Simulation summary

* tetragonal SrTiO3 (I4/mcm, #140), magnesium replacing titanium (Mg(Ti)), net charge -2 e: r2SCAN (remark: such values missed their lab check, which had only other elements) initial-state chemical shift of the Sr 3d binding energy with respect to the defect-free host, averaged over 3 atoms located 3.3 Å from the center of the defect 0.06 eV, initial-state chemical shift of the Sr 3d binding energy with respect to the defect-free host, averaged over 5 atoms located 3.4 Å from the center of the defect 0.06 eV, Ti 2p binding energy shift relative to defect-free bulk in the initial-state approximation (single atom 3.8 Å from the defect centre) -0.29 eV, initial-state chemical shift of the Ti 2p binding energy with respect to the defect-free host, averaged over 2 atoms located 3.9 Å from the center of the defect -0.30 eV